Within r2SCAN meta-GGA, an O atom (bonded to 2 In and 2 Zn; 2.70 Å from the defect) at interstitial H (charge -1; as H on metal; nearest metals Zn at 1.6 Å, Zn at 1.7 Å, Ga at 3.0 Å, In at 3.1 Å and Zn at 3.1 Å) in reduced-density amorphous InGaZnO4 (ρ = 5.24 g cm⁻³) (remark: not checked against measurements; a learned potential made the glass; usually not the lowest form at this charge; includes a lasting rearrangement of the glass; without the cell's charged background, about 0.2 eV higher per unit of positive charge; with the core hole its sign may differ) is found to have an initial-state O 1s binding-energy shift (relative to its element's mean in the defect-free film) of -0.33 eV and an initial-state O 1s binding-energy shift (relative to the same atom without the defect) of -0.29 eV.